DFT results

normal spinel Al₂MgO₄ was studied in HSE06 hybrid DFT, where its calculated energy gap equals 7.2 eV.

Within HSE06 hybrid DFT, LiSr2CuBi2 [P-6m2] is found to have a calculated energy gap of 0.4 eV.